DFT results

Calculations on Ba2LaAl2Sb4 (C2/m, no. 12) with r²SCAN+rVV10 yield an electrons per atom (filled shells, Sb 5s) of 1.6, a band centre from the Fermi level (filled shells, Sb 5s) of -9.81 eV, an electrons per atom (filled shells, Sb 5p) of 4.0 and a band centre from the Fermi level (filled shells, Sb 5p) of -3.06 eV. Calculations on Na2PdAuIn4 (Amm2) with r²SCAN yield an electrons per atom (filled shells, In 5p) of 2.2 and a band centre from the Fermi level (filled shells, In 5p) of -2.79 eV. Calculations on Sc2MnCo5B2 (P4/mbm, no. 127) with r²SCAN yield an electrons per atom (filled shells, B 2p) of 2.8 and a band centre from the Fermi level (filled shells, B 2p) of -3.92 eV. With r²SCAN, we obtain for Zr4GeAs (P4/mcc, no. 124) an electrons per atom (filled shells, As 4s) of 1.5, a band centre from the Fermi level (filled shells, As 4s) of -12.13 eV, an electrons per atom (filled shells, As 4p) of 3.6 and a band centre from the Fermi level (filled shells, As 4p) of -4.34 eV.